compound; symmetry; system; functional; remark; result
F2 Ga1 H2 N1; P2_12_12_1; (011) face, against: InP; r2SCAN+rVV10; about 0.4 eV less on a face of like energy; "semilocal ionisation energy 9.21 eV; semilocal electron affinity 4.56 eV"
Al2 Ga1 Mn1; I4/mmm; -; DFT (r2SCAN); -; "shear modulus 54 GPa; Young's modulus 135 GPa"